Simulation summary

Within r2SCAN-D4//ωB97X-D3(BJ), SiH₂I₂ + SiHCl₃ → SiH₂ISiCl₃ + HI (silylation, gas phase) (remark: not checked against measurements) is found to have an enthalpy barrier at 298 K with respect to the free reactants on the singlet potential energy surface of 207.3 kJ/mol. Interstitial Na in PbZrO3 (Pbam) was studied in HSE06 (remark: this charge state isn't settled), where its closest sodium–oxygen distance, charge state -1 equals 2.19 Å. Within optB88-vdW//rev-vdW-DF2, the reaction CN* → C* + N* on Al/Co-terminated CoAl(110) precovered with 3.3 I per nm² (simulation cell of 0.91 nm² in the surface plane) (remark: the same calculation in rev-vdW-DF2 missed its lab check on clean surfaces' barriers) is found to have an activation barrier relative to the adsorbed reactant of 2.35 eV, a reverse reaction barrier with respect to separately adsorbed products of 1.97 eV and a ΔΔE_TS (covered − clean, each vs. gas phase) of 0.23 eV. O interstitial in an amorphous In-Ga mixed oxide (In:Ga = 1:5 by moles of metal) (at a site where it sits at charge 0 as a peroxide ion, one O bonded to Ga at 1.97 and 2.01 Å, the other O to Ga at 1.95 Å and In at 2.23 Å, EF at the CBM, referenced to ½O₂) was studied in HSE06 (relaxed in HSE06) (remark: a learned potential made the glass; not checked against measurements, and a related check on crystals missed; one site in one model), where its formation energy in charge state -1 equals 0.30 eV and its formation energy in charge state -2 equals -1.50 eV. An ordered monolayer of the amine C10H6F17N (R-NH2 → RNH2*, R = 1H,1H,2H,2H-perfluorodecyl) on bare Ru(0001) (3.17 molecules per nm², 2 per cell) was studied in optB88-vdW on rev-vdW-DF2 geometries (remark: this kind of calculation missed its lab check; such changes were mostly too negative; noisy by about 0.05 eV), where its work-function modification Δϕ due to the coating equals -1.42 eV. Within HSE06, F on O's site next to Zr on Y's site in cubic Y2O3 (Ia-3) (charge +1, spin 1/2, on the Y site with 6 O at a mean 2.28 Å, about C1 symmetry, nucleus: O with 1 Zr at 2.25 Å and 3 Y at 2.29 to 2.34 Å, 2.25 Å from the atom with the most spin) is found to have a ¹⁷O HFC principal value Aii (lowest in magnitude) of -6.72 MHz, a ¹⁷O HFC principal value Aii (second largest in magnitude) of -7.08 MHz, a largest-magnitude principal value of the ¹⁷O hyperfine tensor of -12.4 MHz and a core-polarization contribution to the ¹⁷O isotropic hyperfine coupling constant of 0.98 MHz. An In atom (bonded to 6 O; 2.95 Å from the defect) at interstitial H (charge +1; as a hydroxyl; nearest metals In at 2.5 Å, In at 2.6 Å, In at 2.7 Å, In at 2.8 Å and Zn at 2.9 Å) in amorphous indium zinc oxide with an atomic In:Zn ratio of 5:1 was studied in HSE06 on r2SCAN geometries (remark: such values missed their lab check, which had only other elements; a learned potential made the glass), where its C_Q (e²qQ/h) of ¹¹⁵In equals 103 MHz. Within r²SCAN, an O atom (bonded to 2 In and 1 Zn; 1.97 Å from the defect) at an O vacancy (charge +2; the missing O was bonded to 3 In and 1 Ga; nearest metals In at 2.0 Å, In at 2.2 Å, Ga at 2.4 Å, In at 2.8 Å and Zn at 3.6 Å) in InGaZnO₄ (amorphous, low density, 4.75 g/cm³) (remark: not checked against measurements; a learned potential made the glass; includes a lasting rearrangement of the glass; without the cell's charged background, about 0.2 eV higher per unit of positive charge; with the core hole its sign may differ) is found to have an initial-state oxygen 1s core-electron binding energy minus its mean value in the film without defects of 0.04 eV and an initial-state oxygen 1s core-electron binding energy minus that of the same atom without the defect of 0.38 eV. Within HSE06-D3(BJ)//r2SCAN+rVV10, the reaction CH3* + H* → CH4(g) (recombinative desorption) at facing atoms of two dimer rows (Si-CH3 and Ge-H) on otherwise H-covered Si(001)-2×1 (2.36 nm² cell) (remark: r2SCAN+rVV10 missed its lab check on barriers) is found to have an energy barrier of 2.80 eV and a backward activation energy from the adsorbed product complex of 1.10 eV. Within LDA, Cd-substituted wurtzite ZnO (8.33% cation-site substitution) ((0001) monodomain film, in-plane biaxial strain -1%, a single quasi-random Zn₄₄Cd₄O₄₈ configuration) (remark: not checked against measurements) is found to have a C11 of 212 GPa, a C12 of 139 GPa, a C13 of 128 GPa, a C33 of 246 GPa and a C44 of 33 GPa. Within RPBE//r2SCAN+rVV10, the reaction O-H* + O-Pd(acac)* → (O)2Pd* + Hacac (later ligand exchange; following O-H* + Pd(acac)2 → O-Pd(acac)* + Hacac; the grafted Pd is bonded to one O and one OH of the surface) on amorphous SiO2 with 4.1 OH per nm² (1.45 nm² cell) (remark: not checked against measurements; one patch of a glass that a learned potential made; the initial surface has a lower form) is found to have a best-site reaction energy to the separated products of 1.99 eV. Within HISS, Ge on Ga's site with added H near the interface of Al2O3 on cation-terminated In0.5Ga0.5As(001) (3.6 Å into the In₀.₅Ga₀.₅As from interface 1, its upper cation-terminated (001) face against Al₂O₃) (remark: one site in one model; the passivant doesn't stay bonded at the defect; includes a wider rearrangement of the stack; the same calculation in HSE06 missed its lab check) is found to have a thermodynamic charge-state transition energy (+2/0) from the valence band top of In₀.₅Ga₀.₅As of 0.73 eV. An F atom (bonded to Hf of the surface) of reacted NF3 (split into FNO (with O from the slab, with no bond to the surface) and 2 × F (on Hf)) on hydroxylated monoclinic HfO₂(1̄11) slab carrying 2.3 terminal OH groups, 2.3 bridging OH groups and 2.3 H₂O molecules per square nanometer of surface (surface coverage 0.76 nm⁻²) was studied in PBEsol ΔSCF on r2SCAN+rVV10 geometries (remark: not checked against measurements; other products may be lower), where its EB(F 1s) − EB(F 1s, F bonded to N in NF₃ gas) equals -6.18 eV. Within HSE06 ΔSCF on r2SCAN+rVV10 geometries, a surface Zr atom (bonded to 6 O, and to F of the adsorbate; 1.3 Å below the adsorbate-free surface's top heavy atom; one of 2 alike) beside intact adsorbed BF3 on pristine (1̄11) facet of m-ZrO₂ (surface coverage 0.75 nm⁻²) (remark: its lab check passed, but had no case like this; its calibration, in a metal, may not carry over; less sure for a transition metal in a compound) is found to have a Zr 3d5/2 core-level binding energy (CLBE, from the surface's pre-adsorption vacuum level, aligned to one measured peak) of 186.99 eV. Ru on Ti's site in rutile TiO2 (P42/mnm) (net spin 2 μB at charge 0 and 1 μB at charge -1) was studied in r²SCAN (remark: depends on the cell's size), where its ΔQ in the one-dimensional configuration coordinate diagram (0/-1) equals 1.34 amu^½ Å and its maximum atomic displacement between charge states 0 and -1 equals 0.06 Å. A free-standing 0.8 nm thick (100) film of copper dialuminide (CuAl₂) (I4/mcm) (ordered hydrogen adsorption at 3.5 atoms/nm² on the upper face of a slab of 8 atomic planes, each side ending in Al initially 1.09 Å from the Al plane beneath, conduction along [010] at 300 K) was studied in PBEsol on rescaled r2SCAN geometries (remark: not checked against measurements), where its ballistic conductance per unit width for a Fermi level shift of -0.2 eV equals 7.19 G₀/nm, its ballistic conductance per unit width for a Fermi level shift of -0.1 eV equals 7.38 G₀/nm, its ballistic conductance per unit width for a Fermi level shift of +0.1 eV equals 7.29 G₀/nm and its ballistic conductance per unit width for a Fermi level shift of +0.2 eV equals 7.45 G₀/nm.